First-principles data

Within DFT-HSE06, a neutral missing P atom ($\mathrm{v_{P}}$) (site 5 of 7) in rhombohedral In$_{3}$Ga$_{2}$Al$_{2}$P$_{7}$ (R3m) (42-atom cell) is found to have a calculated largest gap near E$_{F}$ of 0.347 eV and a calculated energy separation between the highest filled and lowest empty states of 0.000 eV.
Within DFT-r2SCAN, neutral antisite Ag on the Au sublattice ($\mathrm{Ag_{Au}}$) (site 3 of 4) in tetragonal Au$_{9}$AgIn$_{2}$ (P4/mmm) (24-atom cell) is found to have a N(E) within ~0.4 eV of E$_{F}$ of 0.295 states/eV per atom.